formula & case & theory & remark & oxygen-17 quadrupolar coupling C_Q [MHz] \\
\hline
amorphous InGaZnO4 with a low mass density of 4.75 g cm⁻³ & O atom (bonded to 2 In and 1 Zn; 3.76 Å from the defect) at an O vacancy (charge +2; the missing O was bonded to 1 In, 1 Ga and 1 Zn; nearest metals Zn at 1.7 Å, In at 2.3 Å, Ga at 2.3 Å, Ga at 3.3 Å and Zn at 3.5 Å) & HSE06 on r²SCAN geometries & such values missed their lab check; a learned potential made the glass & 5.91 \\